compound & symmetry & method & E_VBM − E_VBM(opposite spin) [eV] & opposite-spin conduction band edge above the CBM [eV] \\
\hline
Rb4ScPu3S8 & R-3m, No. 166 & r2SCAN+rVV10 & 1.80 & 0.45 \\
KTi(SO4)2·H2O & P21/m & r2SCAN+U & 2.02 & 0.65 \\
BaSrVF6 & P-31c & r2SCAN+U & 5.08 & 0.17 \\
HgFePuO6 & P-31c, No. 163 & r2SCAN+U & 0.15 & 0.33 \\
Na3CeBr6 & C2, No. 5 & r2SCAN+U & 1.45 & 0.85 \\
Y3Ag4MnS8 & C2/m & DFT-r2SCAN & 0.07 & 1.38 \\
HgMnF6 & R-3, No. 148 & r2SCAN+U & 0.08 & 0.57 \\
CaAg2GaF8 & P2/m, No. 10 & DFT-r2SCAN & 0.30 & 2.79 \\
C4H6N14Ni & P-1 & r2SCAN+rVV10 & 0.33 & 0.76 \\
Rb3AmP2S8 & P2_1, No. 4 & r2SCAN+rVV10 & 0.14 & 1.90 \\
TlGaUCl6 & P-31c, No. 163 & r2SCAN+U & 0.59 & 0.91 \\
Cs2AcPuS4 & P2/m, No. 10 & r2SCAN+rVV10 & 1.55 & 0.64 \\
SrMoF7 & P2_1, No. 4 & r2SCAN+U & 2.16 & 0.65 \\
C10H18MnN4O10 & C2/m, No. 12 & r2SCAN+U+rVV10 & 1.42 & 0.01 \\
EuAtBr & Pnma, No. 62 & r2SCAN+rVV10 & 2.05 & 0.45 \\
K5AmTaP4 & Cc, No. 9 & r2SCAN+rVV10 & 1.10 & 0.07 \\
Rb2LiPuBr5 & Cmc2_1, No. 36 & r2SCAN+U & 3.89 & 0.48 \\
CsNpV2O8 & C2/m, No. 12 & r2SCAN+U & 1.19 & 0.71 \\
C36H34CoN2O6 & P-1, No. 2 & r2SCAN+rVV10 & 0.51 & 0.00 \\
NaBaNpBr6 & P-31c, No. 163 & r2SCAN+U & 1.54 & 0.78 \\
SrScOsO6 & P312, No. 149 & DFT-r2SCAN & 1.58 & 0.25 \\
RaMnF5 & P2_12_12_1, No. 19 & r2SCAN+U & 2.28 & 1.94 \\
C30H26Co3O16 & P-1, No. 2 & r2SCAN+rVV10 & 0.05 & 0.01 \\
gillespite II (BaFeSi4O10) & - & r2SCAN+U & 0.52 & 0.19 \\
SrCuPdF6 & C2, No. 5 & r2SCAN+U & 0.37 & 2.16 \\
MnFe3(PO4)4 & Pmn21 & r2SCAN+U & 0.16 & 0.69 \\
RbCuMn2Cl8 & P-3, No. 147 & r2SCAN+U+rVV10 & 0.50 & 3.87 \\
CuP3O9 & Cc & DFT-r2SCAN & 0.08 & 5.29 \\
NaU(SO4)2·H2O & P3_221, No. 154 & r2SCAN+U & 3.80 & 0.10 \\
TlCrBr4 & C2/c, No. 15 & r2SCAN+U+rVV10 & 0.01 & 1.44 \\
CeNbO4 & I4_1/a, No. 88 & r2SCAN+U & 2.96 & 0.10 \\
CaMo3(BO3)4 & C2, No. 5 & r2SCAN+U & 1.54 & 1.25 \\